Relaxed structures from a DFT study of these cases:
- the reaction La* + Cl* + CH3OH(g) → La(OCH3)* + HCl(g) at a top La atom (originally bonded to 8 Cl) on LaCl3(10-10)
- the reaction La(OCH3)* + 2 Cl* → La vacancy + LaCl2(OCH3)(g) at a top La atom (originally bonded to 8 Cl) on LaCl3(10-10)
- the reaction La* + 3 Cl* → La vacancy + LaCl3(g) at a top La atom (originally bonded to 8 Cl) on LaCl3(10-10)
- the reaction La* + 3 Cl* + CH3OH(g) → La vacancy + LaCl2(OCH3)(g) + HCl(g) at a top La atom (originally bonded to 8 Cl) on LaCl3(10-10)
- the etch reaction LaCl3(s) + CH3OH(g) → LaCl2(OCH3)(g) + HCl(g) of bulk LaCl3 (P63/m)
- a top La atom (originally bonded to 8 Cl) carrying 1 OCH3 (the surface has 1 Cl fewer) on LaCl3(10-10)

They can include metastable forms and reference structures, such as a clean host or a free molecule. Learned potentials proposed many of the starting structures, and made any amorphous part.

A slab (1 C, 71 Cl, 3 H, 24 La and 1 O atoms), relaxed in r2SCAN+rVV10 with the first 24 atoms held:
100
Lattice="14.9225 0 0 7.4612 13.1115 0 0 0 32.5" pbc="T T F"
Cl 4.605 1.092 6.001
Cl 12.065 1.092 6
Cl 4.604 5.463 6
Cl 12.065 5.463 6
Cl 12.065 9.834 6
Cl 19.526 9.833 6.001
Cl 1.692 1.092 7.381
Cl 9.152 1.092 7.381
Cl 9.153 5.463 7.381
Cl 16.614 5.463 7.381
Cl 9.153 9.833 7.381
Cl 16.614 9.833 7.381
La 3.735 3.277 7.649
La 11.196 3.277 7.649
La 11.196 7.648 7.649
La 18.657 7.647 7.649
La 11.196 12.018 7.649
La 18.657 12.018 7.649
Cl 6.613 3.278 7.957
Cl 14.074 3.277 7.956
Cl 6.613 7.648 7.957
Cl 14.074 7.648 7.956
Cl 14.074 12.018 7.957
Cl 21.535 12.018 7.956
Cl 4.496 1.089 9.484
Cl 11.96 1.093 9.486
Cl 4.496 5.465 9.484
Cl 11.96 5.462 9.486
Cl 11.96 9.831 9.484
Cl 19.421 9.835 9.484
La 7.425 1.087 9.763
La 14.892 1.091 9.772
La 7.424 5.467 9.763
La 14.892 5.464 9.771
La 7.428 9.835 9.773
La 14.889 9.831 9.773
Cl 1.939 3.277 9.969
Cl 9.39 3.277 9.97
Cl 9.395 7.65 9.967
Cl 16.859 7.651 9.969
Cl 9.398 12.016 9.969
Cl 16.856 12.016 9.967
Cl 6.273 3.277 11.374
Cl 13.764 3.278 11.386
Cl 13.754 7.645 11.393
Cl 6.285 7.657 11.387
Cl 13.745 12.01 11.387
Cl 21.215 12.021 11.392
Cl 1.193 1.083 12.471
Cl 8.619 1.077 12.456
Cl 8.62 5.478 12.455
Cl 16.116 5.472 12.471
Cl 8.637 9.83 12.478
Cl 16.097 9.835 12.478
Cl 5.526 1.083 13.883
Cl 13.016 1.111 13.893
Cl 13.016 5.444 13.896
Cl 5.526 5.472 13.883
Cl 12.992 9.824 13.896
Cl 20.454 9.841 13.896
La 7.49 3.277 14.044
La 14.993 3.278 14.079
La 7.501 7.649 14.09
La 14.962 7.649 14.101
La 7.501 12.018 14.099
La 14.96 12.017 14.09
Cl 10.443 3.277 14.206
Cl 2.984 3.278 14.374
Cl 10.418 7.613 14.38
Cl 17.895 7.672 14.387
Cl 10.433 11.994 14.386
Cl 17.879 12.052 14.379
Cl 0.874 1.085 15.904
Cl 8.309 1.153 15.9
Cl 8.309 5.401 15.899
Cl 15.797 5.47 15.905
Cl 8.32 9.817 15.915
Cl 15.781 9.849 15.915
La 3.735 1.075 16.207
La 11.179 1.226 16.19
La 11.178 5.326 16.194
La 3.736 5.48 16.206
La 11.194 9.779 16.211
La 18.656 9.886 16.212
Cl 5.771 3.278 16.465
Cl 13.311 3.277 16.5
Cl 5.784 7.649 16.478
Cl 13.238 7.63 16.476
Cl 13.245 12.015 16.477
Cl 20.7 12.037 16.475
O 10.516 3.275 17.272
Cl 2.873 3.277 17.856
Cl 10.326 7.548 17.853
Cl 17.802 7.682 17.861
Cl 10.341 11.987 17.861
Cl 17.787 12.119 17.852
H 8.546 3.238 17.966
C 9.571 3.312 18.34
H 9.663 4.245 18.909
H 9.748 2.488 19.04

A slab (1 C, 71 Cl, 3 H, 24 La and 1 O atoms), relaxed in r2SCAN+rVV10 with the first 24 atoms held:
100
Lattice="14.9225 0 0 7.4612 13.1115 0 0 0 32.5" pbc="T T F"
Cl 4.605 1.092 6.001
Cl 12.065 1.092 6
Cl 4.604 5.463 6
Cl 12.065 5.463 6
Cl 12.065 9.834 6
Cl 19.526 9.833 6.001
Cl 1.692 1.092 7.381
Cl 9.152 1.092 7.381
Cl 9.153 5.463 7.381
Cl 16.614 5.463 7.381
Cl 9.153 9.833 7.381
Cl 16.614 9.833 7.381
La 3.735 3.277 7.649
La 11.196 3.277 7.649
La 11.196 7.648 7.649
La 18.657 7.647 7.649
La 11.196 12.018 7.649
La 18.657 12.018 7.649
Cl 6.613 3.278 7.957
Cl 14.074 3.277 7.956
Cl 6.613 7.648 7.957
Cl 14.074 7.648 7.956
Cl 14.074 12.018 7.957
Cl 21.535 12.018 7.956
Cl 4.496 1.09 9.484
Cl 11.961 1.094 9.486
Cl 4.496 5.465 9.484
Cl 11.961 5.461 9.486
Cl 11.959 9.83 9.484
Cl 19.421 9.836 9.484
La 7.424 1.089 9.764
La 14.893 1.092 9.771
La 7.424 5.466 9.765
La 14.893 5.464 9.771
La 7.428 9.834 9.772
La 14.889 9.832 9.772
Cl 1.939 3.278 9.969
Cl 9.391 3.278 9.97
Cl 9.395 7.649 9.968
Cl 16.859 7.65 9.969
Cl 9.398 12.016 9.969
Cl 16.856 12.017 9.968
Cl 6.275 3.278 11.378
Cl 13.767 3.278 11.387
Cl 13.754 7.644 11.392
Cl 6.283 7.656 11.385
Cl 13.743 12.01 11.385
Cl 21.216 12.022 11.391
Cl 1.194 1.085 12.472
Cl 8.615 1.081 12.457
Cl 8.616 5.474 12.458
Cl 16.116 5.471 12.474
Cl 8.637 9.829 12.474
Cl 16.097 9.836 12.475
Cl 5.518 1.084 13.882
Cl 13.017 1.115 13.885
Cl 13.016 5.439 13.892
Cl 5.518 5.472 13.884
Cl 12.992 9.824 13.893
Cl 20.453 9.841 13.892
La 7.484 3.278 14.063
La 14.995 3.277 14.086
La 7.496 7.646 14.089
La 14.964 7.651 14.097
La 7.505 12.014 14.094
La 14.956 12.02 14.087
Cl 10.434 3.276 14.212
Cl 2.981 3.278 14.377
Cl 10.42 7.615 14.37
Cl 17.893 7.673 14.386
Cl 10.434 11.993 14.383
Cl 17.882 12.049 14.367
Cl 0.876 1.078 15.902
Cl 8.3 1.133 15.893
Cl 8.296 5.423 15.896
Cl 15.795 5.474 15.906
Cl 8.319 9.817 15.91
Cl 15.783 9.853 15.912
La 3.736 1.074 16.207
La 11.178 1.211 16.161
La 11.175 5.339 16.171
La 3.733 5.48 16.209
La 11.194 9.782 16.209
La 18.656 9.884 16.207
Cl 5.763 3.276 16.469
Cl 13.333 3.272 16.53
Cl 13.24 7.631 16.471
Cl 5.777 7.657 16.477
Cl 13.239 12.012 16.476
Cl 20.7 12.039 16.466
O 10.481 3.283 17.174
Cl 10.329 7.555 17.848
Cl 17.795 12.125 17.847
Cl 2.864 3.278 17.857
Cl 17.798 7.681 17.862
Cl 10.338 11.984 17.86
C 10.661 3.424 18.568
H 11.158 4.381 18.829
H 11.31 2.641 18.987
H 9.702 3.405 19.09

A slab (1 C, 71 Cl, 3 H, 24 La and 1 O atoms), relaxed in r2SCAN+rVV10 with the first 24 atoms held:
100
Lattice="14.9225 0 0 7.4612 13.1115 0 0 0 32.5" pbc="T T F"
Cl 4.605 1.092 6.001
Cl 12.065 1.092 6
Cl 4.604 5.463 6
Cl 12.065 5.463 6
Cl 12.065 9.834 6
Cl 19.526 9.833 6.001
Cl 1.692 1.092 7.381
Cl 9.152 1.092 7.381
Cl 9.153 5.463 7.381
Cl 16.614 5.463 7.381
Cl 9.153 9.833 7.381
Cl 16.614 9.833 7.381
La 3.735 3.277 7.649
La 11.196 3.277 7.649
La 11.196 7.648 7.649
La 18.657 7.647 7.649
La 11.196 12.018 7.649
La 18.657 12.018 7.649
Cl 6.613 3.278 7.957
Cl 14.074 3.277 7.956
Cl 6.613 7.648 7.957
Cl 14.074 7.648 7.956
Cl 14.074 12.018 7.957
Cl 21.535 12.018 7.956
Cl 4.496 1.093 9.483
Cl 11.959 1.097 9.484
Cl 4.497 5.458 9.482
Cl 11.958 5.467 9.482
Cl 11.958 9.833 9.484
Cl 19.42 9.829 9.484
La 7.425 1.092 9.767
La 14.89 1.091 9.776
La 7.43 5.456 9.763
La 14.892 5.469 9.766
La 7.428 9.835 9.776
La 14.887 9.834 9.768
Cl 1.934 3.276 9.977
Cl 9.398 3.274 9.968
Cl 9.396 7.65 9.976
Cl 16.859 7.651 9.969
Cl 9.393 12.019 9.974
Cl 16.858 12.019 9.97
Cl 6.288 3.273 11.389
Cl 13.748 3.303 11.373
Cl 6.287 7.622 11.37
Cl 13.751 7.652 11.391
Cl 13.744 12.018 11.382
Cl 21.182 12.019 11.378
Cl 1.126 1.068 12.494
Cl 8.625 1.091 12.465
Cl 8.639 5.442 12.47
Cl 16.1 5.482 12.473
Cl 16.088 9.836 12.465
Cl 8.59 9.857 12.491
Cl 12.951 1.148 13.789
Cl 20.412 9.775 13.779
Cl 5.513 1.078 13.893
Cl 5.522 5.446 13.89
Cl 12.987 5.48 13.892
Cl 12.976 9.848 13.892
La 7.496 3.257 14.098
La 14.961 3.298 14.057
La 7.5 7.626 14.054
La 14.963 7.671 14.101
La 14.947 12.019 14.085
La 7.306 12.016 14.158
Cl 17.903 12.023 14.278
Cl 2.946 3.269 14.374
Cl 10.427 3.269 14.364
Cl 10.411 7.656 14.371
Cl 17.889 7.659 14.367
Cl 10.336 12.019 14.405
Cl 0.766 1.087 15.914
Cl 8.361 1.052 15.89
Cl 8.31 5.445 15.9
Cl 15.772 5.482 15.904
Cl 8.232 9.832 15.909
Cl 15.828 9.879 15.89
O 20.463 12.003 16.036
La 11.29 1.011 16.121
La 18.766 9.929 16.122
La 3.688 1.086 16.195
La 11.183 5.437 16.204
La 3.721 5.494 16.206
La 11.153 9.841 16.193
Cl 13.254 3.267 16.442
Cl 5.797 7.66 16.438
Cl 5.756 3.255 16.474
Cl 13.219 7.674 16.476
Cl 13.191 12.02 16.483
H 7.222 12.002 17.299
C 21.052 11.998 17.335
Cl 10.374 3.212 17.817
Cl 2.833 3.28 17.839
Cl 10.294 7.644 17.839
Cl 17.845 7.719 17.819
Cl 17.904 12.027 17.845
H 20.757 11.111 17.922
Cl 10.26 12.017 17.866
H 20.746 12.87 17.934

A slab (1 C, 71 Cl, 3 H, 24 La and 1 O atoms), relaxed in r2SCAN+rVV10 with the first 24 atoms held:
100
Lattice="14.9225 0 0 7.4612 13.1115 0 0 0 32.5" pbc="T T F"
Cl 4.605 1.092 6.001
Cl 12.065 1.092 6
Cl 4.604 5.463 6
Cl 12.065 5.463 6
Cl 12.065 9.834 6
Cl 19.526 9.833 6.001
Cl 1.692 1.092 7.381
Cl 9.152 1.092 7.381
Cl 9.153 5.463 7.381
Cl 16.614 5.463 7.381
Cl 9.153 9.833 7.381
Cl 16.614 9.833 7.381
La 3.735 3.277 7.649
La 11.196 3.277 7.649
La 11.196 7.648 7.649
La 18.657 7.647 7.649
La 11.196 12.018 7.649
La 18.657 12.018 7.649
Cl 6.613 3.278 7.957
Cl 14.074 3.277 7.956
Cl 6.613 7.648 7.957
Cl 14.074 7.648 7.956
Cl 14.074 12.018 7.957
Cl 21.535 12.018 7.956
Cl 4.498 1.092 9.484
Cl 11.957 1.093 9.483
Cl 4.498 5.451 9.489
Cl 11.959 5.468 9.483
Cl 11.96 9.843 9.49
Cl 19.419 9.829 9.482
La 7.433 1.092 9.768
La 14.885 1.094 9.763
La 7.427 5.45 9.775
La 14.888 5.469 9.768
La 7.426 9.828 9.764
La 14.889 9.843 9.778
Cl 1.93 3.278 9.97
Cl 9.404 3.276 9.966
Cl 9.394 7.643 9.97
Cl 16.857 7.653 9.972
Cl 9.39 12.02 9.97
Cl 16.865 12.018 9.967
Cl 6.319 3.242 11.414
Cl 13.732 3.29 11.373
Cl 6.276 7.63 11.375
Cl 13.746 7.664 11.382
Cl 21.191 12.011 11.37
Cl 13.782 12.05 11.415
Cl 1.139 1.1 12.462
Cl 8.703 1.091 12.465
Cl 8.622 5.439 12.468
Cl 16.081 5.47 12.47
Cl 8.617 9.826 12.458
Cl 16.09 9.854 12.478
Cl 12.936 1.099 13.84
Cl 5.563 1.091 13.944
Cl 5.542 5.408 13.896
Cl 12.982 5.502 13.861
Cl 20.439 9.792 13.855
Cl 13.008 9.878 13.893
La 7.565 3.194 14.146
La 14.912 3.285 14.071
La 7.483 7.617 14.061
La 14.949 7.682 14.079
La 7.45 12.015 14.059
La 15.03 12.103 14.14
Cl 10.445 3.336 14.296
Cl 10.421 7.654 14.334
Cl 17.915 11.949 14.318
Cl 10.386 12.034 14.338
Cl 2.94 3.261 14.355
Cl 17.88 7.64 14.355
O 8.518 1.06 15.518
Cl 0.792 1.101 15.883
Cl 8.322 5.455 15.89
Cl 15.748 5.465 15.887
Cl 8.279 9.821 15.87
Cl 15.79 9.868 15.92
La 10.984 1.093 16.053
La 3.64 1.085 16.192
La 3.706 5.455 16.175
La 11.205 5.498 16.177
La 11.147 9.835 16.16
La 18.69 9.799 16.197
Cl 13.165 3.263 16.422
Cl 20.663 12.035 16.396
Cl 5.759 3.271 16.486
Cl 5.773 7.613 16.467
Cl 13.226 7.681 16.468
Cl 13.141 12.002 16.463
C 8.104 0.856 16.882
H 7.152 1.342 17.083
H 15.49 12.908 17.123
H 8.814 1.302 17.594
Cl 2.832 3.276 17.842
Cl 10.275 3.329 17.792
Cl 17.778 7.626 17.839
Cl 10.302 7.659 17.831
Cl 10.242 12.016 17.827
Cl 17.874 11.953 17.864

A molecule (1 C, 2 Cl, 3 H, 1 La and 1 O atoms), relaxed in r2SCAN+rVV10:
8
pbc="F F F"
La -1.066 -1.491 0.586
Cl -2.938 -1.877 -1.201
Cl 0.543 -3.483 1.125
O -0.034 0.285 0.257
C 0.72 1.412 -0.117
H 1.739 1.118 -0.385
H 0.263 1.911 -0.976
H 0.773 2.124 0.711
